ordered CdSe0.25Te0.75 in No. 8, +2.4% biaxial strain in the (100) plane
functional: r2SCAN
maximum first-shell bond length around tellurium: 2.894 Å
(100) out-of-plane strain: -1.886 %

Hg3ZnSe2TeS in No. 6, +1% biaxial strain in the (001) plane
functional: PBEsol
maximum first-shell bond length around tellurium: 2.759 Å
(001) out-of-plane strain: -0.921 %

BiSbSeTe2 in No. 11, +1.2% uniaxial strain along [100]
functional: PBE+D3(BJ)
maximum first-shell bond length around tellurium: 3.090 Å
strain averaged over the two transverse directions: -0.380 %

WMo3S6Te2 in No. 44, +1.5% biaxial strain in the (010) plane
functional: r2SCAN+D3(BJ)
maximum first-shell bond length around tellurium: 2.713 Å
(010) out-of-plane strain: -0.609 %

In2SbAsSeTe5 in Pm, +2% biaxial strain in the (001) plane
functional: PBE+D3(BJ)
maximum first-shell bond length around tellurium: 3.112 Å
(001) out-of-plane strain: -2.707 %

lanthanum tritelluride in No. 63, +1% uniaxial strain along [010]
functional: PBE+D3(BJ)
maximum first-shell bond length around tellurium: 3.400 Å
strain averaged over the two transverse directions: -0.092 %

iridium ditelluride in No. 12, -1% biaxial strain in the (001) plane
functional: r2SCAN
maximum first-shell bond length around tellurium: 2.973 Å
(001) out-of-plane strain: 1.157 %

InGaSeTe in No. 46
functional: PBE
maximum first-shell bond length around tellurium: 2.680 Å